Calculated properties

HSE06//r2SCAN+rVV10 run on hydroxylated anatase TiO2(001) surface bearing 4.7 terminal OH/nm², after 4.7 OH/nm² were substituted by Cl, 1.28 nm² cell finished: shift of the vacuum level from the unmodified surface (against the potential deep in the slab) = 0.74 eV
HSE06//r2SCAN+rVV10 run on reconstructed hydroxylated (0001) surface of hexagonal La2O3 with 5.0 of its OH groups per nm² replaced by chlorine, 1.20 nm² cell (remark: a rebuilt layer, which a real surface needn't reach) finished: shift of the vacuum level from the unmodified surface (against the potential deep in the slab) = 2.16 eV
RPBE//r2SCAN+rVV10 run on rearranged configuration of F-bearing a-Al2O3 after HF adsorption at 1.8 molecules/nm², 1.11 nm² cell (remark: a rebuilt layer, which a real surface needn't reach; one patch of a glass that a learned potential made) finished: shift of the vacuum level from the unmodified surface (against the potential deep in the slab) = -0.33 eV
r2SCAN+rVV10 run on HF/fluorinated In2O3(111) (bixbyite, 4.5 HF per nm² adsorbed on a surface with 3.4 bridging F per nm²), 1.78 nm² cell (remark: a rebuilt layer, which a real surface needn't reach) finished: shift of the vacuum level from the unmodified surface (against the potential deep in the slab) = 0.48 eV
rev-vdW-DF2//r2SCAN+rVV10 run on hydroxylated (0001) surface of wurtzite ZnO, bearing 5.6 bridging OH per nm², after uptake of 0.9 HCl per nm², 1.08 nm² cell (remark: a rebuilt layer, which a real surface needn't reach; the polar slab has an unscreened field) finished: shift of the vacuum level from the unmodified surface (against the potential deep in the slab) = 1.23 eV
rev-vdW-DF2//r2SCAN+rVV10 run on AlN (0001) face bearing NH3 on one in four first-layer Al atoms and NH2 on all the others, once it has adsorbed 8.0 HF/nm², 1.00 nm² cell (remark: the polar slab has an unscreened field) finished: shift of the vacuum level from the unmodified surface (against the potential deep in the slab) = 0.79 eV
rev-vdW-DF2//r2SCAN+rVV10 run on fluorinated monoclinic ZrO2(001) with 7.5 bridging fluorine atoms per nm², after adsorbing 3.7 HF molecules per nm², 1.07 nm² cell finished: shift of the vacuum level from the unmodified surface (against the potential deep in the slab) = 0.03 eV
RPBE//r2SCAN+rVV10 run on MgO(100), initially unterminated, after 5.7 O/nm² were exchanged for 2 Br each, 1.41 nm² cell (remark: a rebuilt layer, which a real surface needn't reach) finished: shift of the vacuum level from the unmodified surface (against the potential deep in the slab) = 1.99 eV
rev-vdW-DF2//r2SCAN+rVV10 run on Si(111), with one H on each top Si atom, after replacing 0.9 H per nm² by I, 1.15 nm² cell (remark: r2SCAN+rVV10 missed its lab check on level shifts) finished: shift of the vacuum level from the unmodified surface (against the potential deep in the slab) = 0.16 eV
rev-vdW-DF2//r2SCAN+rVV10 run on HCl-modified hydroxylated α-quartz SiO2(0001), starting from 9.7 geminal silanols per nm² and adsorbing 2.8 HCl per nm², 1.44 nm² cell finished: shift of the vacuum level from the unmodified surface (against the potential deep in the slab) = 0.46 eV
r2SCAN+rVV10 run on OH-bearing a-Ta2O5 + 4.7 HF(ads)/nm² in a rearranged geometry, 1.27 nm² cell (remark: a rebuilt layer, which a real surface needn't reach; one patch of a glass that a learned potential made) finished: shift of the vacuum level from the unmodified surface (against the potential deep in the slab) = 0.91 eV
rev-vdW-DF2//r2SCAN+rVV10 run on hydroxylated β-Ga2O3(010), with 5.8 terminal OH and 5.8 bridging OH per nm², after adsorbing 4.4 HCl per nm², 1.37 nm² cell finished: shift of the vacuum level from the unmodified surface (against the potential deep in the slab) = 1.12 eV
rev-vdW-DF2//r2SCAN+rVV10 run on m-HfO2(-111), initially bare, θ(HF) = 3.1 nm⁻², 1.31 nm² cell (remark: a rebuilt layer, which a real surface needn't reach) finished: shift of the vacuum level from the unmodified surface (against the potential deep in the slab) = 0.32 eV
HSE06//r2SCAN+rVV10 run on surface obtained from bare a-InGaZnO4 by exchanging 0.9 O per nm² for 2 Br apiece, 1.16 nm² cell (remark: one patch of a glass that a learned potential made) finished: shift of the vacuum level from the unmodified surface (against the potential deep in the slab) = 0.13 eV
RPBE//r2SCAN+rVV10 run on hydroxylated rutile SnO2(110), with 4.7 terminal OH and 4.7 bridging OH per nm², after adsorbing 0.8 HCl per nm², 1.29 nm² cell (remark: sensitive to the slab's thickness) finished: shift of the vacuum level from the unmodified surface (against the potential deep in the slab) = 0.03 eV
r2SCAN+rVV10 run on initially clean β-Si3N4(10-10) with 0.8 N/nm² replaced by Cl (3 Cl per N), 1.32 nm² cell (remark: a rebuilt layer, which a real surface needn't reach) finished: shift of the vacuum level from the unmodified surface (against the potential deep in the slab) = -0.04 eV
rev-vdW-DF2//r2SCAN+rVV10 run on monolayer MoS2, after adsorbing 8.6 H per nm², 1.40 nm² cell (remark: a rebuilt layer, which a real surface needn't reach) finished: shift of the vacuum level from the unmodified surface (against the potential deep in the slab) = -0.38 eV
r2SCAN+rVV10 run on initially unpassivated, dimerized germanium (100) in the buckled p(2×2) structure, after adsorbing 6.3 fluorine atoms per nm², 1.28 nm² cell (remark: this method missed its lab check on level shifts) finished: shift of the vacuum level from the unmodified surface (against the potential deep in the slab) = 2.20 eV
r2SCAN+rVV10 run on initially clean InP(110) after adsorption of 5.4 H atoms per nm², 1.47 nm² cell (remark: this method missed its lab check on level shifts) finished: shift of the vacuum level from the unmodified surface (against the potential deep in the slab) = -0.30 eV
rev-vdW-DF2//r2SCAN+rVV10 run on bixbyite-type Y2O3(111) with 9.3 HF per nm² adsorbed on the clean surface, 1.94 nm² cell (remark: a rebuilt layer, which a real surface needn't reach) finished: shift of the vacuum level from the unmodified surface (against the potential deep in the slab) = -0.33 eV
r2SCAN+rVV10 run on 4H-SiC(0001), with one H on each top Si atom, after adsorbing 3.1 HF per nm², 0.98 nm² cell (remark: a rebuilt layer, which a real surface needn't reach; on the hexagonally stacked one of this polytype's two terraces; this method missed its lab check on level shifts) finished: shift of the vacuum level from the unmodified surface (against the potential deep in the slab) = 0.11 eV
rev-vdW-DF2//r2SCAN+rVV10 run on initially bare α-MoO3(010), after replacing 5.4 O per nm² by 2 F each, 1.29 nm² cell (remark: a rebuilt layer, which a real surface needn't reach; the slab may be too thin) finished: shift of the vacuum level from the unmodified surface (against the potential deep in the slab) = 0.04 eV
HSE06//r2SCAN+rVV10 run on Si0.5Ge0.5(100)-(2×1), with one H on each dimer atom, after replacing 3.3 H per nm² by I, 1.23 nm² cell (remark: one random arrangement of the alloy; r2SCAN+rVV10 missed its lab check on level shifts) finished: shift of the vacuum level from the unmodified surface (against the potential deep in the slab) = 0.84 eV